First-principles data

PBEsol gives a (100)-oriented surface of orthorhombic Ag-Pd-Sn compound Ag2PdSn (space group Pmn2_1) (7.0 Å film) an average nearest-neighbor distance ⟨dNN⟩ of 2.805 Å, a separation of the film's two opposite outermost atomic planes of 4.824 Å and a shortest interatomic distance d_min of 2.718 Å. r2SCAN predicts that a (001)-oriented surface of orthorhombic HfPdSi (hafnium palladium silicide) (space group Pnma) (11.3 Å film) has an average nearest-neighbor distance ⟨dNN⟩ of 2.558 Å, a separation of the film's two opposite outermost atomic planes of 9.912 Å and a shortest interatomic distance d_min of 2.446 Å. PBEsol gives a (100)-oriented surface of orthorhombic TiCrO4 (titanium chromium oxide) (space group Pmn2_1) (8.7 Å film) an average nearest-neighbor distance ⟨dNN⟩ of 1.784 Å, a separation of the film's two opposite outermost atomic planes of 7.965 Å and a shortest interatomic distance d_min of 1.662 Å. PBEsol gives a (11-20)-oriented surface of rhombohedral In2Al3P3As2 (space group R3m) (6.1 Å film) an average nearest-neighbor distance ⟨dNN⟩ of 2.398 Å, a separation of the film's two opposite outermost atomic planes of 4.627 Å and a shortest interatomic distance d_min of 2.317 Å. PBEsol gives a (001)-oriented surface of tetragonal ordered Ge0.5Si0.5O2 (space group P-42_1m) (11.2 Å film) an average nearest-neighbor distance ⟨dNN⟩ of 1.797 Å, a separation of the film's two opposite outermost atomic planes of 9.947 Å and a shortest interatomic distance d_min of 1.745 Å. PBE predicts that the (001) surface of baddeleyite-type TiO2 (space group P21/c) (5.0 Å film) has an average nearest-neighbor distance ⟨dNN⟩ of 1.822 Å, a separation of the film's two opposite outermost atomic planes of 4.223 Å and a shortest interatomic distance d_min of 1.790 Å. PBEsol predicts that a (110)-oriented surface of tetragonal Co-Ni-Al compound CoNi2Al3 (space group P4/mmm) (6.0 Å film) has an average nearest-neighbor distance ⟨dNN⟩ of 2.428 Å, a separation of the film's two opposite outermost atomic planes of 4.190 Å and a shortest interatomic distance d_min of 2.383 Å. PBE gives a (11-20)-oriented surface of hexagonal MoN (molybdenum nitride) (space group P6_3/mmc) (7.1 Å film) an average nearest-neighbor distance ⟨dNN⟩ of 2.102 Å, a separation of the film's two opposite outermost atomic planes of 5.604 Å and a shortest interatomic distance d_min of 2.046 Å.